First-principles data

| formula | theory | remark | refractive index at 1550 nm |
|---|---|---|---|
| amorphous Sb44S56 | r²SCAN with HSE06's shift | a learned potential made the glass | 2.965 |
| amorphous Sb0.41Te0.47S0.12 | r²SCAN with HSE06's shift | a learned potential made the glass | 4.548 |
| amorphous Ge28Te62Se10 | r²SCAN with HSE06's shift | a learned potential made the glass | 4.145 |
| amorphous Ge0.39Te0.39S0.22 | r²SCAN with HSE06's shift | a learned potential made the glass | 3.890 |
| amorphous Ge0.33Te0.61Se0.06 | r²SCAN with HSE06's shift | a learned potential made the glass | 4.332 |
| amorphous Ge0.47Sb0.14Te0.31Se0.08 | r²SCAN with HSE06's shift | a learned potential made the glass | 4.855 |
| amorphous Ge0.1Te0.58Se0.32 | r²SCAN with HSE06's shift | a learned potential made the glass | 4.099 |
| amorphous Ge0.48Te0.12Se0.4 | r²SCAN with HSE06's shift | a learned potential made the glass | 3.879 |
| amorphous Ge0.5Te0.17Se0.24S0.09 | r²SCAN with HSE06's shift | a learned potential made the glass | 3.915 |
| amorphous Si–Te (40 at.% Si and 60 at.% Te) | r²SCAN with HSE06's shift | a learned potential made the glass | 3.039 |
| amorphous Ge0.23Sb0.22Se0.29S0.26 | r²SCAN with HSE06's shift | a learned potential made the glass | 3.072 |
| amorphous Ge0.29Sb0.39S0.32 | r²SCAN with HSE06's shift | a learned potential made the glass | 4.448 |